Relaxed structures from a DFT study of these cases:
- Si on Ga's site with added H near the interface of Si3N4 on the polar faces of GaN
- Si on Ga's site near the interface of Si3N4 on the polar faces of GaN

They can include metastable forms and reference structures, such as a clean host or a free molecule. Learned potentials proposed many of the starting structures, and made any amorphous part.

A periodic cell (Ga74H22N146Si51), relaxed in r2SCAN:
293
Lattice="11.4786 0 0 -0.4415 11.4701 0 -0.2932 -0.2245 23.9293" pbc="T T T"
H 7.254 10.3 0.032
N 10.159 1.229 0.445
N 0.034 6.629 0.535
N 9.186 4.404 0.69
N 1.693 0.42 0.843
N 6.996 1.966 0.807
N 3.843 2.709 0.838
N 0.763 3.563 0.835
N 6.14 4.976 0.767
N 2.167 8.855 0.84
N 10.543 9.642 0.775
N 4.304 11.089 0.787
N 3.061 5.779 0.86
N 8.293 7.351 0.918
N 5.268 8.088 0.892
N 7.421 10.403 1.022
Ga 0.407 1.669 1.349
Ga 8.741 2.5 1.26
Ga 10.126 7.843 1.306
Ga 9.236 10.972 1.322
Ga 5.692 3.171 1.417
Ga 10.954 4.875 1.419
Ga 4.761 6.265 1.397
Ga 1.783 7.027 1.364
Ga 0.843 10.177 1.402
Ga 6.528 0.274 1.452
Ga 3.374 0.901 1.463
Ga 2.588 4.085 1.456
Ga 7.851 5.557 1.472
Ga 3.916 9.338 1.501
Ga 7 8.613 1.567
N 0.352 1.721 3.316
N 8.802 2.508 3.279
N 10.977 4.841 3.34
N 10.093 7.857 3.263
N 9.222 10.928 3.31
N 6.53 0.198 3.406
N 3.47 0.948 3.413
N 5.654 3.264 3.376
N 2.573 3.999 3.389
N 7.894 5.555 3.399
N 4.838 6.322 3.358
N 1.684 7.081 3.35
N 3.907 9.359 3.421
N 0.807 10.106 3.384
N 7.013 8.609 3.477
Ga 1.678 0.441 3.992
Ga 10.095 1.233 3.992
Ga 7.013 2.001 3.967
Ga 3.894 2.741 4.045
Ga 0.807 3.49 3.974
Ga 9.235 4.267 4.006
Ga 6.111 5.034 4.021
Ga 3.045 5.805 3.955
Ga -0.076 6.627 3.992
Ga 8.371 7.342 4.01
Ga 2.122 8.839 4.045
Ga 10.521 9.625 3.967
Ga 7.451 10.432 4.009
Ga 5.232 8.079 4.057
Ga 4.338 11.157 4.064
N 7.012 1.997 5.936
N 0.795 3.427 5.893
N 3.105 5.823 5.881
N -0.246 6.76 5.933
N 1.672 0.404 5.965
N 10.087 1.188 5.956
N 3.885 2.759 5.992
N 9.275 4.282 5.953
N 6.165 5.049 5.962
N 8.462 7.404 6.001
N 5.258 8.104 5.99
N 2.126 8.817 5.988
N 10.474 9.521 5.985
N 7.446 10.423 5.959
N 4.333 11.155 6.005
Ga 6.548 0.221 6.599
Ga 3.433 0.973 6.621
Ga 0.376 1.702 6.614
Ga 8.78 2.5 6.587
Ga 5.666 3.255 6.59
Ga 2.515 4.086 6.609
Ga 11.098 4.824 6.638
Ga 7.938 5.54 6.569
Ga 4.813 6.305 6.588
Ga 1.684 6.973 6.633
Si 10.08 7.891 6.57
Ga 7.009 8.648 6.586
Ga 3.887 9.355 6.614
Ga 0.824 10.097 6.631
Ga 9.196 10.902 6.62
H 1.204 5.362 7.168
N 10.102 7.896 8.366
N 8.753 2.488 8.54
N 5.669 3.238 8.544
N 7.872 5.567 8.499
N 4.782 6.292 8.539
N 6.997 8.63 8.521
N 6.546 0.196 8.56
N 3.442 0.963 8.579
N 0.385 1.729 8.593
N 2.592 4.003 8.586
N 10.941 4.776 8.603
N 1.726 7.139 8.587
N 3.899 9.364 8.553
N 0.813 10.151 8.595
N 9.21 10.905 8.572
Ga 9.178 4.289 9.147
Ga -0.044 6.589 9.112
Ga 8.33 7.35 9.093
Ga 5.227 8.08 9.14
Ga 10.087 1.232 9.197
Ga 6.99 1.98 9.188
Ga 3.9 2.747 9.222
Ga 0.832 3.52 9.245
Ga 6.116 5.021 9.153
Ga 3.002 5.801 9.199
Ga 2.145 8.882 9.244
Ga 7.435 10.402 9.193
Ga 4.317 11.145 9.175
Ga 1.703 0.452 9.284
Ga 10.547 9.683 9.259
N -0.076 6.653 11.034
N 8.357 7.384 11.006
N 10.062 1.244 11.136
N 9.179 4.338 11.068
N 6.137 4.991 11.105
N 3 5.806 11.149
N 5.246 8.048 11.076
N 4.277 11.097 11.113
N 6.991 1.961 11.158
N 3.898 2.756 11.182
N 0.822 3.531 11.248
N 2.151 8.848 11.196
N 7.427 10.396 11.155
N 1.715 0.434 11.27
N 10.551 9.738 11.289
Ga 10.951 4.876 11.635
Ga 6.474 0.158 11.716
Ga 8.768 2.561 11.706
Ga 7.865 5.63 11.711
Ga 4.79 6.253 11.706
Ga 10.09 7.903 11.733
Ga 7 8.586 11.693
Ga 5.668 3.222 11.778
Ga 1.669 7.06 11.803
Ga 3.938 9.289 11.76
Ga 3.491 0.967 11.867
Ga 0.347 1.718 11.859
Ga 2.601 4.054 11.924
Ga 9.125 11.001 11.86
Ga 0.93 10.111 12.011
H 0.199 1.511 13.394
N 6.101 -0.016 13.546
H 3.779 1.115 13.453
N 8.946 2.947 13.555
N 10.793 5.205 13.574
N 8.084 5.781 13.626
N 5.013 6.099 13.601
N 9.996 7.826 13.627
N 6.985 8.279 13.583
N 1.399 7.126 13.731
N 4.06 8.679 13.745
N 2.952 4.271 13.8
N 9.025 -0.012 13.931
N 5.581 3.131 13.866
H -0.012 4.54 13.986
N 1.562 9.813 13.961
H 6.552 3.378 14.092
Si 9.151 4.573 14.073
Si 8.401 7.421 14.147
H 4.265 9.614 14.132
Si 5.497 7.606 14.192
Si -0.218 6.837 14.261
H 0.443 2.657 14.445
Si 4.557 4.644 14.355
Si 2.381 8.332 14.477
H 9.323 10.96 14.479
Si 5.588 1.318 14.568
Si 6.959 11.166 14.616
Si 8.832 1.709 14.712
N 0.548 3.397 15.145
N 7.251 1.364 15.274
Si 2.173 3.898 15.265
Si 0.891 10.593 15.255
N 1.516 0.8 15.508
N 9.205 4.331 15.741
N 10.666 10.638 15.681
N 3.365 2.728 15.848
N 4.652 0.446 15.902
N 10.093 1.832 15.911
N 5.695 7.641 15.904
N 8.469 7.856 15.854
N 6.589 10.165 15.926
N -0.387 6.785 16.011
N 4.71 4.822 16.087
Si 10.612 3.457 16.167
N 2.803 8.034 16.166
Si -0.107 0.799 16.284
Si 3.018 1.167 16.28
H 9.049 5.121 16.354
N 1.953 5.247 16.396
Si 7.038 8.58 16.443
Si 9.805 7.579 16.897
Si 4.374 7.917 16.898
N 1.288 10.021 16.897
Si 5.27 10.854 16.917
Si 4.537 3.33 16.979
H 6.42 2.047 17.062
Si 0.501 5.746 17.15
Si 3.448 5.383 17.202
Si -0.365 10.191 17.302
N 4.248 9.566 17.529
N 11.072 4.202 17.61
Si 2.51 9.158 17.602
N 5.693 2.348 17.718
H 6.81 6.036 17.837
N 2.595 1.339 17.93
N 10.302 8.908 17.942
N -0.145 0.309 18.007
N 9.397 6.427 18.086
N 4.064 6.688 18.1
N 6.854 0.109 18.173
N 3.496 3.99 18.198
N 7.087 8.757 18.155
H 2.05 0.598 18.344
N 0.606 6.739 18.587
H 8.742 2.128 18.655
Si 7.927 5.981 18.793
Si 2.672 2.719 18.937
Si 7.372 10.35 18.883
Si 10.062 3.876 19.049
N 9.643 2.196 19.123
Si 5.915 1.263 19.151
N 8.355 4.416 19.334
N 2.109 8.84 19.337
Si 10.362 0.676 19.422
Si 10.567 6.502 19.371
N 8.979 10.662 19.507
Si 10.111 9.286 19.646
Si 6.502 8.114 19.721
Si 4.278 6.266 19.824
Si 1.607 7.258 19.94
N 4.978 -0.076 19.954
N 1.296 3.015 19.964
N 3.811 2.292 20.126
N 10.929 4.967 20.074
N 5.429 4.891 20.167
N 7.499 6.85 20.248
N 2.566 5.849 20.27
N 9.9 7.76 20.319
N 4.895 7.912 20.274
N 6.64 9.744 20.32
N 6.401 2.463 20.368
Si 7.117 4.027 20.436
N 2.143 0.308 20.512
Si 1.125 4.642 20.61
N -0.027 9.879 20.601
Si 1.719 10.053 20.586
Si 3.777 0.73 20.799
Si 4.897 3.358 20.757
Si 4.78 9.726 20.807
N 10.988 0.927 21.139
Si 1.13 1.588 21.057
H -0.387 10.693 21.116
Si 8.695 7.362 21.471
H 0.166 8.223 21.52
N 0.707 7.358 21.56
N 3.138 9.865 21.681
Si 7.259 10.084 21.921
N 8.362 0.275 22.151
N 7.367 4.29 22.175
N 0.775 4.82 22.319
N 8.205 8.736 22.323
N 4.522 3.628 22.417
N 9.548 6.018 22.363
N 5.53 10.135 22.41
H 7.561 0.816 22.5
N 4.081 0.929 22.475
Si 9.802 1.251 22.502
N 1.677 2.291 22.54
N 10.12 3.026 22.523
H 5.502 6.111 22.567
Si -0.16 6.229 22.645
Si 8.971 4.388 22.84
Si 5.794 4.712 22.946
Si 3.432 2.396 23.048
Si 0.382 3.344 23.043
Si 4.051 10.818 22.965
H 1.93 8.637 23.747
H 10.195 9.426 23.682
H 7.922 7.271 23.837
H 5.019 7.937 23.803

A periodic cell (Ga74H22N146Si51), relaxed in r2SCAN:
293
Lattice="11.4786 0 0 -0.4415 11.4701 0 -0.2932 -0.2245 23.9293" pbc="T T T"
H 7.252 10.296 0.022
N 10.159 1.233 0.445
N 0.032 6.631 0.542
N 9.185 4.406 0.691
N 1.682 0.442 0.841
N 6.991 1.972 0.791
N 3.834 2.719 0.841
N 0.756 3.574 0.845
N 6.122 4.983 0.765
N 2.167 8.855 0.839
N 10.542 9.64 0.768
N 4.298 11.092 0.78
N 3.045 5.785 0.883
N 8.296 7.352 0.914
N 5.263 8.079 0.895
N 7.418 10.404 1.012
Ga 8.737 2.498 1.253
Ga 10.13 7.841 1.317
Ga 9.235 10.972 1.314
Ga 6.526 0.278 1.437
Ga 0.398 1.685 1.366
Ga 5.688 3.173 1.409
Ga 10.948 4.886 1.435
Ga 4.745 6.265 1.422
Ga 1.769 7.033 1.388
Ga 0.845 10.188 1.377
Ga 3.37 0.905 1.456
Ga 2.578 4.089 1.473
Ga 7.839 5.557 1.454
Ga 3.918 9.339 1.495
Ga 6.998 8.612 1.557
N 0.35 1.751 3.344
N 8.797 2.495 3.27
N 10.099 7.851 3.271
N 9.229 10.928 3.295
N 6.527 0.201 3.385
N 3.471 0.952 3.406
N 5.649 3.261 3.369
N 2.562 4.007 3.415
N 10.961 4.856 3.364
N 7.868 5.538 3.373
N 4.804 6.321 3.393
N 1.664 7.093 3.381
N 3.917 9.363 3.414
N 0.826 10.129 3.351
N 7.012 8.603 3.462
Ga 10.546 9.63 3.944
Ga 1.678 0.458 3.985
Ga 10.091 1.224 4.003
Ga 7.008 1.996 3.958
Ga 3.895 2.739 4.03
Ga 0.793 3.522 4.008
Ga 9.205 4.257 3.983
Ga 6.093 5.031 4.018
Ga 3.009 5.814 3.993
Ga 8.366 7.319 3.986
Ga 2.129 8.867 4.024
Ga 7.451 10.432 3.988
Ga -0.093 6.639 4.061
Ga 5.24 8.084 4.069
Ga 4.343 11.16 4.053
N 7.001 1.996 5.928
N 9.213 4.246 5.933
N 8.444 7.293 5.927
N 10.59 9.542 5.905
N 7.425 10.441 5.918
N 1.675 0.463 5.96
N 10.093 1.176 5.964
N 3.89 2.753 5.981
N 0.782 3.548 5.963
N 6.107 5.044 5.961
N 2.981 5.828 5.958
N -0.231 6.742 6.043
N 5.268 8.096 6
N 2.159 8.88 5.97
N 4.335 11.165 5.996
Ga 6.553 0.215 6.588
Ga 3.439 0.969 6.62
Ga 0.362 1.74 6.625
Ga 8.77 2.46 6.586
Ga 5.669 3.249 6.591
Ga 2.562 4.035 6.604
Ga 10.945 4.841 6.598
Ga 7.891 5.525 6.552
Ga 4.771 6.314 6.6
Ga 1.658 7.119 6.602
Ga 7.081 8.637 6.592
Ga 3.925 9.367 6.613
Ga 0.837 10.143 6.61
Ga 9.207 10.822 6.625
Si 9.938 8.03 6.671
H 8.863 9.048 7.234
N 8.762 2.493 8.54
N 5.67 3.234 8.542
N 10.996 4.777 8.546
N 7.886 5.563 8.49
N 4.788 6.282 8.546
N 1.73 7.085 8.539
N 10.161 7.846 8.469
N 6.974 8.611 8.544
N 6.552 0.19 8.554
N 3.447 0.963 8.576
N 0.395 1.726 8.597
N 2.579 4.015 8.561
N 3.894 9.355 8.552
N 0.818 10.141 8.583
N 9.228 10.928 8.597
Ga 9.206 4.295 9.127
Ga -0.027 6.573 9.134
Ga 8.339 7.352 9.109
Ga 5.225 8.074 9.149
Ga 10.094 1.234 9.206
Ga 6.996 1.973 9.186
Ga 3.9 2.747 9.215
Ga 0.838 3.506 9.242
Ga 6.132 5.016 9.152
Ga 3.02 5.794 9.198
Ga 2.139 8.857 9.223
Ga 7.449 10.39 9.185
Ga 4.324 11.138 9.173
Ga 1.708 0.438 9.28
Ga 10.548 9.674 9.274
N 8.361 7.375 11.022
N 10.071 1.245 11.146
N 9.202 4.337 11.05
N 6.147 4.984 11.104
N 3.009 5.797 11.145
N -0.054 6.631 11.053
N 5.246 8.041 11.085
N 4.281 11.091 11.111
N 6.997 1.957 11.155
N 3.9 2.754 11.171
N 0.832 3.524 11.241
N 2.15 8.829 11.179
N 7.432 10.391 11.156
N 1.72 0.424 11.264
N 10.56 9.731 11.303
Ga 6.48 0.152 11.715
Ga 8.776 2.562 11.701
Ga 10.964 4.863 11.652
Ga 7.878 5.621 11.71
Ga 4.8 6.246 11.707
Ga 10.101 7.891 11.733
Ga 7.004 8.582 11.695
Ga 5.672 3.215 11.772
Ga 1.681 7.047 11.816
Ga 3.936 9.281 11.753
Ga 3.494 0.961 11.861
Ga 0.357 1.71 11.859
Ga 2.607 4.049 11.925
Ga 9.13 10.996 11.858
Ga 0.934 10.1 12.006
H 3.765 1.114 13.443
H 0.225 1.517 13.396
N 6.104 -0.013 13.546
N 8.948 2.948 13.552
N 10.797 5.197 13.585
N 8.087 5.774 13.627
N 5.016 6.096 13.602
N 10.002 7.818 13.629
N 6.988 8.276 13.587
N 1.405 7.121 13.739
N 4.061 8.676 13.745
N 2.953 4.269 13.799
N 9.028 -0.012 13.932
N 5.581 3.128 13.864
H -0.011 4.532 14.003
N 1.567 9.809 13.958
H 6.553 3.377 14.086
Si 9.153 4.57 14.081
Si 8.404 7.417 14.147
H 4.266 9.613 14.128
Si 5.499 7.605 14.192
Si -0.214 6.832 14.266
Si 4.56 4.642 14.356
H 0.448 2.655 14.452
Si 2.386 8.331 14.481
H 9.326 10.96 14.48
Si 5.599 1.32 14.573
Si 6.962 11.166 14.616
Si 8.837 1.708 14.71
N 0.552 3.394 15.152
N 7.257 1.366 15.277
Si 2.176 3.898 15.267
Si 0.895 10.591 15.252
N 1.521 0.798 15.506
N 9.206 4.325 15.748
N 10.67 10.637 15.678
N 3.368 2.73 15.848
N 4.657 0.449 15.903
N 10.097 1.83 15.909
N 5.696 7.641 15.904
N 8.471 7.853 15.855
N 6.592 10.166 15.927
N -0.385 6.783 16.015
N 4.712 4.823 16.087
Si 10.614 3.454 16.174
N 2.806 8.034 16.17
Si -0.103 0.798 16.282
Si 3.021 1.168 16.28
H 9.048 5.115 16.36
N 1.955 5.248 16.397
Si 7.041 8.58 16.442
Si 9.807 7.578 16.898
Si 4.378 7.919 16.9
N 1.29 10.02 16.895
Si 5.273 10.856 16.918
Si 4.539 3.332 16.981
H 6.424 2.051 17.065
Si 3.45 5.385 17.202
Si 0.503 5.745 17.154
Si -0.362 10.19 17.3
N 4.25 9.569 17.53
N 11.075 4.202 17.614
Si 2.513 9.16 17.603
N 5.697 2.352 17.72
H 6.812 6.036 17.839
N 2.593 1.343 17.928
N 10.304 8.908 17.942
N -0.143 0.308 18.005
N 9.399 6.427 18.089
N 4.067 6.689 18.101
N 6.855 0.112 18.174
N 3.497 3.993 18.198
N 7.089 8.759 18.155
H 2.046 0.603 18.341
N 0.607 6.74 18.59
H 8.745 2.13 18.651
Si 7.928 5.982 18.797
Si 2.672 2.722 18.937
Si 7.373 10.352 18.882
N 9.644 2.197 19.122
Si 10.063 3.878 19.054
Si 5.915 1.267 19.153
N 8.357 4.418 19.34
N 2.109 8.843 19.337
Si 10.364 0.677 19.421
Si 10.569 6.504 19.374
N 8.98 10.664 19.506
Si 10.112 9.288 19.646
Si 6.504 8.118 19.721
Si 4.279 6.269 19.826
Si 1.608 7.261 19.943
N 4.978 -0.072 19.954
N 1.299 3.02 19.967
N 3.814 2.293 20.122
N 10.93 4.969 20.078
N 5.43 4.894 20.169
N 7.5 6.853 20.25
N 2.568 5.853 20.274
N 9.902 7.763 20.32
N 4.896 7.916 20.274
N 6.641 9.747 20.319
N 6.401 2.466 20.372
Si 7.117 4.031 20.442
N 2.142 0.314 20.512
Si 1.126 4.646 20.615
N -0.027 9.883 20.599
Si 1.718 10.058 20.585
Si 3.776 0.734 20.799
Si 4.896 3.361 20.757
Si 4.781 9.73 20.806
N 10.988 0.931 21.138
Si 1.129 1.593 21.059
H -0.387 10.696 21.116
Si 8.696 7.366 21.472
H 0.166 8.227 21.523
N 0.708 7.363 21.564
N 3.138 9.871 21.678
Si 7.26 10.09 21.919
N 8.363 0.281 22.149
N 7.363 4.299 22.18
N 0.777 4.824 22.325
N 8.206 8.742 22.321
N 4.514 3.634 22.415
N 9.549 6.022 22.365
N 5.53 10.143 22.407
H 7.563 0.82 22.502
N 4.076 0.936 22.476
Si 9.803 1.256 22.502
N 1.672 2.297 22.543
N 10.12 3.031 22.523
H 5.492 6.118 22.564
Si -0.159 6.233 22.651
Si 8.97 4.393 22.842
Si 5.783 4.721 22.945
Si 3.425 2.403 23.049
Si 0.378 3.35 23.05
Si 4.049 10.823 22.96
H 1.933 8.612 23.746
H 10.181 9.412 23.676
H 7.936 7.278 23.833
H 5.007 7.906 23.805

A periodic cell (Ga74H22N146Si51, charge +1, net moment 1 μB), relaxed in r2SCAN:
293
Lattice="11.4786 0 0 -0.4415 11.4701 0 -0.2932 -0.2245 23.9293" pbc="T T T"
H 7.255 10.29 0.03
N 10.159 1.231 0.449
N 0.033 6.627 0.544
N 9.184 4.405 0.694
N 6.992 1.969 0.802
N 3.836 2.714 0.841
N 0.759 3.569 0.842
N 6.129 4.982 0.768
N 2.164 8.856 0.842
N 10.54 9.637 0.777
N 4.3 11.09 0.782
N 1.682 0.433 0.857
N 3.051 5.78 0.884
N 8.297 7.352 0.923
N 5.265 8.079 0.9
N 7.419 10.401 1.021
Ga 8.739 2.497 1.243
Ga 10.131 7.836 1.311
Ga 9.234 10.973 1.311
Ga 6.525 0.274 1.434
Ga 0.399 1.683 1.358
Ga 5.688 3.173 1.403
Ga 10.95 4.879 1.422
Ga 4.751 6.262 1.411
Ga 1.775 7.03 1.37
Ga 0.839 10.182 1.385
Ga 3.373 0.903 1.452
Ga 2.58 4.083 1.464
Ga 7.843 5.558 1.458
Ga 3.918 9.339 1.49
Ga 6.999 8.611 1.561
N 0.352 1.746 3.342
N 8.797 2.498 3.271
N 10.104 7.844 3.28
N 9.227 10.926 3.306
N 6.528 0.197 3.391
N 3.47 0.947 3.408
N 5.652 3.262 3.369
N 2.566 4.002 3.41
N 10.966 4.844 3.356
N 7.876 5.551 3.389
N 4.809 6.317 3.388
N 1.678 7.09 3.372
N 3.913 9.361 3.413
N 0.809 10.12 3.373
N 7.012 8.602 3.475
Ga 7.009 1.995 3.95
Ga 1.677 0.453 3.98
Ga 10.092 1.23 3.988
Ga 3.898 2.734 4.025
Ga 0.801 3.513 3.996
Ga 9.209 4.257 3.975
Ga 6.097 5.03 4.014
Ga 3.018 5.805 3.977
Ga -0.071 6.619 4.012
Ga 8.37 7.331 3.994
Ga 2.127 8.863 4.018
Ga 10.529 9.623 3.95
Ga 7.449 10.432 3.987
Ga 5.231 8.08 4.054
Ga 4.342 11.159 4.05
N 7.004 1.992 5.925
N 9.214 4.26 5.93
N 2.994 5.816 5.948
N 7.437 10.43 5.932
N 1.666 0.445 5.96
N 10.098 1.189 5.957
N 3.895 2.746 5.978
N 0.794 3.534 5.955
N 6.121 5.05 5.959
N -0.184 6.696 6.013
N 8.486 7.356 5.976
N 5.254 8.09 5.991
N 2.143 8.876 5.968
N 10.523 9.495 5.958
N 4.337 11.161 5.995
Ga 6.548 0.219 6.595
Ga 3.438 0.964 6.619
Ga 0.374 1.736 6.626
Ga 8.761 2.471 6.584
Ga 5.672 3.248 6.589
Ga 2.571 4.027 6.603
Ga 10.957 4.797 6.597
Ga 7.896 5.535 6.562
Ga 4.774 6.303 6.6
Ga 1.702 7.106 6.599
Si 10.082 7.887 6.599
Ga 7.023 8.641 6.578
Ga 3.912 9.372 6.612
Ga 0.824 10.136 6.624
Ga 9.202 10.884 6.612
H 8.787 9.135 7.442
N 10.124 7.872 8.396
N 8.758 2.493 8.534
N 5.666 3.235 8.538
N 10.991 4.784 8.538
N 7.879 5.56 8.49
N 4.784 6.284 8.542
N 1.72 7.088 8.531
N 6.982 8.62 8.53
N 3.891 9.355 8.547
N 6.546 0.193 8.555
N 3.442 0.963 8.572
N 0.389 1.728 8.594
N 2.576 4.016 8.557
N 0.815 10.141 8.585
N 9.218 10.918 8.585
Ga 9.202 4.293 9.13
Ga -0.037 6.578 9.125
Ga 8.323 7.339 9.108
Ga 5.216 8.074 9.149
Ga 10.091 1.242 9.207
Ga 6.99 1.978 9.191
Ga 3.897 2.747 9.219
Ga 0.838 3.509 9.248
Ga 6.122 5.012 9.158
Ga 3.015 5.792 9.203
Ga 2.139 8.858 9.229
Ga 7.433 10.403 9.204
Ga 4.316 11.141 9.18
Ga 1.707 0.443 9.286
Ga 10.555 9.691 9.284
N 9.198 4.339 11.046
N -0.066 6.641 11.034
N 8.36 7.379 11.01
N 10.064 1.243 11.14
N 6.143 4.985 11.104
N 3.003 5.801 11.142
N 5.245 8.043 11.077
N 4.276 11.093 11.111
N 6.993 1.961 11.153
N 3.896 2.755 11.169
N 0.827 3.528 11.238
N 2.149 8.832 11.176
N 7.427 10.394 11.159
N 1.712 0.424 11.258
N 10.553 9.734 11.295
Ga 6.472 0.158 11.722
Ga 8.772 2.564 11.702
Ga 10.96 4.869 11.651
Ga 7.873 5.623 11.712
Ga 4.796 6.248 11.71
Ga 10.095 7.896 11.737
Ga 7.001 8.583 11.698
Ga 5.667 3.216 11.78
Ga 1.675 7.051 11.814
Ga 3.935 9.284 11.76
Ga 3.484 0.962 11.869
Ga 0.353 1.711 11.859
Ga 2.605 4.05 11.93
Ga 9.124 11.001 11.875
Ga 0.935 10.102 12.014
H 3.72 1.104 13.441
H 0.215 1.512 13.393
N 8.951 2.95 13.548
N 6.105 -0.001 13.551
N 10.798 5.201 13.578
N 8.089 5.777 13.622
N 5.017 6.098 13.6
N 10 7.821 13.626
N 6.988 8.276 13.583
N 1.403 7.124 13.731
N 4.061 8.68 13.74
N 2.955 4.273 13.798
N 9.034 -0.015 13.926
N 5.583 3.129 13.865
H -0.01 4.535 13.999
N 1.564 9.81 13.953
H 6.556 3.38 14.084
Si 9.155 4.572 14.079
Si 8.404 7.419 14.149
H 4.266 9.615 14.129
Si 5.499 7.606 14.194
Si -0.214 6.835 14.266
Si 4.56 4.645 14.36
H 0.453 2.656 14.453
Si 2.385 8.332 14.48
H 9.332 10.961 14.481
Si 5.615 1.328 14.59
Si 6.967 11.166 14.618
Si 8.845 1.711 14.71
N 0.553 3.402 15.146
N 7.269 1.367 15.282
Si 2.178 3.902 15.268
Si 0.895 10.594 15.25
N 1.524 0.801 15.504
N 9.208 4.327 15.744
N 10.67 10.64 15.675
N 3.372 2.733 15.847
N 4.663 0.455 15.904
N 10.104 1.833 15.906
N 5.697 7.644 15.903
N 8.472 7.854 15.854
N 6.594 10.166 15.925
N -0.385 6.785 16.013
N 4.714 4.827 16.088
Si 10.618 3.458 16.173
N 2.807 8.036 16.165
Si -0.099 0.799 16.284
Si 3.023 1.171 16.279
H 9.043 5.112 16.36
N 1.956 5.251 16.396
Si 7.042 8.581 16.445
Si 9.807 7.579 16.899
Si 4.378 7.92 16.899
N 1.289 10.019 16.89
Si 5.275 10.857 16.921
Si 4.542 3.335 16.984
H 6.432 2.06 17.074
Si 3.45 5.387 17.204
Si 0.504 5.747 17.154
Si -0.363 10.19 17.297
N 4.25 9.57 17.527
N 11.077 4.204 17.614
Si 2.512 9.162 17.602
N 5.699 2.355 17.724
H 6.811 6.037 17.841
N 2.596 1.344 17.927
N 10.304 8.909 17.94
N -0.142 0.308 18.003
N 9.399 6.427 18.088
N 4.067 6.692 18.101
N 6.856 0.112 18.174
N 3.498 3.995 18.199
N 7.088 8.759 18.155
H 2.051 0.602 18.34
N 0.607 6.742 18.589
H 8.744 2.132 18.655
Si 7.928 5.983 18.797
Si 2.673 2.723 18.937
Si 7.375 10.353 18.883
N 9.646 2.198 19.121
Si 10.065 3.878 19.053
Si 5.917 1.266 19.155
N 8.358 4.418 19.34
N 2.11 8.845 19.336
Si 10.364 0.677 19.418
Si 10.568 6.504 19.373
N 8.982 10.664 19.506
Si 10.113 9.289 19.645
Si 6.504 8.117 19.722
Si 4.279 6.27 19.827
Si 1.609 7.262 19.941
N 4.98 -0.074 19.956
N 1.3 3.019 19.967
N 3.813 2.294 20.125
N 10.931 4.97 20.079
N 5.431 4.895 20.173
N 2.567 5.853 20.273
N 7.501 6.853 20.251
N 9.902 7.763 20.32
N 4.896 7.916 20.275
N 6.643 9.746 20.321
N 6.403 2.466 20.375
Si 7.118 4.03 20.439
N 2.144 0.313 20.511
Si 1.129 4.647 20.612
N -0.026 9.882 20.601
Si 1.719 10.058 20.585
Si 3.777 0.734 20.798
Si 4.897 3.361 20.759
Si 4.782 9.727 20.806
N 10.989 0.931 21.138
Si 1.131 1.591 21.056
H -0.387 10.694 21.117
Si 8.696 7.367 21.472
H 0.166 8.227 21.523
N 0.708 7.364 21.565
N 3.138 9.868 21.681
Si 7.261 10.087 21.92
N 8.364 0.278 22.151
N 7.364 4.297 22.181
N 0.779 4.823 22.325
N 8.207 8.739 22.33
N 4.517 3.633 22.419
N 9.549 6.022 22.369
N 5.532 10.138 22.412
H 7.56 0.824 22.483
N 4.078 0.934 22.477
Si 9.804 1.255 22.494
N 1.673 2.292 22.545
N 10.12 3.03 22.528
H 5.497 6.121 22.57
Si -0.159 6.232 22.643
Si 8.97 4.394 22.84
Si 5.787 4.721 22.942
Si 3.427 2.401 23.046
Si 0.38 3.348 23.044
Si 4.05 10.82 22.957
H 1.926 8.626 23.748
H 10.181 9.409 23.684
H 7.936 7.282 23.841
H 5.015 7.912 23.809
